Calculated properties

- alpha-cristobalite SiO2 (101) surface, single silanol coverage 4.9 /nm², reaction O-H* + Si(nPr)Cl3 → O-Si(nPr)Cl2* + HCl (first ligand exchange), lateral cell area of 1.63 nm²: transition-state theory on ωB97M-V//r2SCAN+rVV10 with a CCSD(T) cluster correction (remark: r2SCAN+rVV10 missed its lab check on barriers; a higher saddle may lie on the way) log10 of the rate constant in s⁻¹ from the adsorbed state at 300 °C 3.2, log10 of the rate constant in s⁻¹ from the adsorbed state at 400 °C 4.4
- H-terminated Si(001)-(2×1) under +1.5% in-plane strain, reaction H* + H* → H2(g) (recombinative desorption) with one atom from each of two neighbouring top atoms that aren't dimerised (SiH-H and SiH-H), lateral cell area of 2.44 nm²: transition-state theory on ωB97M-V//r2SCAN+rVV10 (remark: r2SCAN+rVV10 missed its lab check on barriers; a lower path may exist) lg(k/s⁻¹) at 400 °C -7.6, lg(k/s⁻¹) at 600 °C -2.3, lg(k/s⁻¹) at 800 °C 1.0, lg(k/s⁻¹) at 1000 °C 3.3
- H-terminated Si(001)-(2×1) except at the reaction site, reaction Si2H6(g) → Si2H5* + H* (dissociative adsorption; Si2H5 goes to the Ge atom and H to the Si atom) at the two atoms of one dimer (bare Si and bare Ge), lateral cell area of 2.36 nm²: transition-state theory on ωB97M-V//r2SCAN+rVV10 with a CCSD(T) cluster correction (remark: r2SCAN+rVV10 missed its lab check on barriers) log10 of the rate constant in s⁻¹ from the adsorbed state at 800 °C 10.8, log10 of the rate constant in s⁻¹ from the adsorbed state at 1000 °C 11.0